Calculated properties

## Y8Si5As (I-4)
r²SCAN results
CIELAB lightness: 72
CIELAB a* (+ red, − green): 0.00
CIELAB yellow-blue coordinate b*: 6
CIELAB chroma C*: 6

## EuNiIO6 (P312)
r²SCAN results
CIELAB lightness: 42
CIELAB a* (+ red, − green): 1
CIELAB yellow-blue coordinate b*: -4
CIELAB chroma C*: 4

## Sc4PdInGa2 (R-3m)
r²SCAN results
CIELAB lightness: 74
CIELAB a* (+ red, − green): 0.00
CIELAB yellow-blue coordinate b*: 1
CIELAB chroma C*: 1

## MgTiIr4Zn2 (P4/mmm)
r²SCAN results
CIELAB lightness: 77
CIELAB a* (+ red, − green): -4
CIELAB yellow-blue coordinate b*: -2
CIELAB chroma C*: 4

## ZrNiPtAl (F-43m)
r²SCAN results
CIELAB lightness: 73
CIELAB a* (+ red, − green): -3
CIELAB yellow-blue coordinate b*: 5
CIELAB chroma C*: 6

## Ni2Cu3Zn3 (P-62m)
r²SCAN results
CIELAB lightness: 78
CIELAB a* (+ red, − green): 1
CIELAB yellow-blue coordinate b*: -5
CIELAB chroma C*: 5

## Y2RuZn2 (C2/m)
r²SCAN results
CIELAB lightness: 79
CIELAB a* (+ red, − green): 2
CIELAB yellow-blue coordinate b*: 1
CIELAB chroma C*: 2

## TaPd6Te (P4/mmm)
r²SCAN results
CIELAB lightness: 80
CIELAB a* (+ red, − green): -3
CIELAB yellow-blue coordinate b*: 3
CIELAB chroma C*: 4